With DFT (LDA), we obtain for a slab cut parallel to the (001) plane of Ti₃In (approximately 10 Å in thickness, {10-10}-oriented in the parent hexagonal frame, gallium in place of the outermost indium) an electronic density of states near the Fermi level (within about 0.2 eV) of 1.186 states/eV per atom. With DFT-HSE06, we obtain for TiTa₆Nb₂(10-10) [P-3m1, No. 164] (slab thickness = 8.0 Å) an electronic density of states near the Fermi level (within about 0.2 eV) of 1.051 states/eV per atom. Calculations on the (001) surface of UCrO4 [P21/c] (5.3 Å film) with DFT-PBEsol (remark: doubtful) yield an electronic density of states near the Fermi level (within about 0.2 eV) of 0.833 states/eV per atom and a spin polarization around the Fermi energy of 99.98 %. Calculations on cubic TiH₂ with DFT-PBEsol (remark: doubtful: the average over energy may be far from the value at the Fermi level itself, and can even change the other way) yield an electronic density of states near the Fermi level (within about 0.2 eV) of 0.564 states/eV per atom. With DFT-PBEsol, we obtain for Fe₂Zr₂CSi₂ [C2/m, No. 12] an electronic density of states near the Fermi level (within about 0.2 eV) of 0.473 states/eV per atom. Calculations on PtGaGe(110) [F-43m, No. 216] (slab thickness = 8.4 Å) with DFT (LDA) (remark: doubtful) yield an electronic density of states near the Fermi level (within about 0.2 eV) of 0.498 states/eV per atom. Calculations on RbWCl₆(11-20) [R-3m, No. 166] (slab thickness = 9.5 Å) with DFT-PBEsol yield an electronic density of states near the Fermi level (within about 0.2 eV) of 1.441 states/eV per atom. With DFT-HSE06, we obtain for HfNb₂Si₂ [P4/mbm, No. 127] an electronic density of states near the Fermi level (within about 0.2 eV) of 0.168 states/eV per atom.